Q: What does SCAN give for 4H hexagonal silver (ε_[11-20] = +2%, uniaxial)?
A: The DOS within ~0.2 eV of EF is 0.262 states/eV per atom, the avg. Fermi velocity vF is 14.30 10⁵ m/s, the strain-induced change in total energy is 0.945 meV per atom and the uniaxial stress σ (positive in tension) is 1.470 GPa.

Task: estimate the HSE06 result for CdPbSeTe (space group No. 123).
Answer: DOS within ~0.2 eV of EF 0.103 states/eV per atom